Calculated properties

We ran r2SCAN on HSE06 geometries on magnesium replacing silicon adjacent to phosphorus replacing silicon in 4H-carborundum (4H polytype, charge state 0, S = 1/2, both on quasi-cubic Si sites, approximately C1 symmetry) and found that its net spin on all the C atoms is 0.92 electrons, its net spin on all the Mg atoms is 0.05 electrons, its net spin on all the P atoms is 0.00 electrons and its net spin on all the Si atoms is 0.03 electrons.